formula & space group & system & method & remark & electrical resistivity in the T → 0 limit [micro-ohm cm] & concentration-normalised residual resistivity of the defects [μΩ cm per % of sites] \\
\hline
NiSi & No. 62 & random substitution of nickel by ruthenium, 12% of Ni sites, equivalent to 6.2 per 100 total lattice sites, no thermal vibrations, isotropic average & PBEsol + Kubo-Greenwood & a cell changed shape, which a film might not allow & 84.2 & 13 \\
RhAl & No. 221 & random substitution of rhodium by tungsten, 24% of Rh sites, equivalent to 11.8 per 100 total lattice sites, no thermal vibrations, isotropic average & LDA + Kubo-Greenwood on PBEsol geometries & - & 151 & 13 \\
Al & No. 225 & random substitution of aluminum by argon, mean over directions with stationary atoms, 5.8 defects for every 100 sites of the host lattice & PBEsol + Kubo-Greenwood & the lattice partly rebuilt itself on relaxing; a cell changed shape, which a film might not allow & 33.2 & 5.8 \\
RuAl & No. 221 & random substitution of ruthenium by nickel, 6% of Ru sites, equivalent to 2.8 per 100 total lattice sites, no thermal vibrations, isotropic average & r2SCAN + Kubo-Greenwood on PBEsol geometries & - & 6.0 & 2.1 \\
Ta & No. 229 & random substitution of tantalum by copper, mean over directions with stationary atoms, 12.0 defects for every 100 sites of the host lattice & PBEsol + Kubo-Greenwood & - & 53.1 & 4.4 \\
TiSi$_{2}$ & No. 70 & random substitution of titanium by niobium, 9% of Ti sites, equivalent to 2.9 per 100 total lattice sites, no thermal vibrations, isotropic average & r2SCAN + Kubo-Greenwood on PBEsol geometries & the extrapolation to zero broadening is over 20% unsure; may be somewhat high, as the method gives the perfect crystal a resistivity too & 5.8 & 2.0 \\
Mo & No. 229 & random substitution of molybdenum by gallium, mean over directions with stationary atoms, 12.0 defects for every 100 sites of the host lattice & LDA + Kubo-Greenwood on PBEsol geometries & - & 80.1 & 6.7 \\
Ru & No. 194 & random substitution of ruthenium by fluorine, mean over directions with stationary atoms, 3.1 defects for every 100 sites of the host lattice & LDA + Kubo-Greenwood on PBEsol geometries & many defects may have changed form on relaxing & 24.6 & 7.9 \\